{"formula": "bare α-Al2O3(0001)", "case": "surface Al atom (bonded to 3 O, and to F of the adsorbate; 0.3 Å above the adsorbate-free surface's top heavy atom; Al-O 1.68 to 1.78 Å, Al-adsorbate F 1.89 Å) beside intact adsorbed SF4, coverage 0.73 per nm²", "xc": "PBEsol ΔSCF on r2SCAN+rVV10 geometries", "remark": "its lab check passed, but had no case like this; partly dissociated, with a bond stretched by over 18%; at best metastable, as a reacted form is lower", "XPS chemical shift of Al 2p3/2 from the substrate component [eV]": 0.81}